First-principles data

pristine Cu(111) compared to a-SiO2 with a surface OH density of 4.1 per nm², initial uptake of HfCl4 after the inhibitor 1,2,4-triazole (100 Pa; a layer with a one-molecule gap in each cell wherever it stays), precursor at 10 Pa by transition-state theory on optB88-vdW//r²SCAN+rVV10 (no better than guessing on published processes) (remark: r2SCAN+rVV10 missed its lab check on sticking probabilities; first steps on ideal surfaces, not a film's selectivity; one patch of a glass that a learned potential made; the limits are for a further step that takes 1 s or no time; the slab has a lower form; this approach missed its lab check on selectivity; uptake on Cu(111) may be too high) → lower bound on log10(r_uptake on Cu(111) / r_uptake on SiO2) at 250 °C -1.6, upper bound for the uptake rate on Cu(111) relative to that on SiO2, as log10, at 250 °C 0.0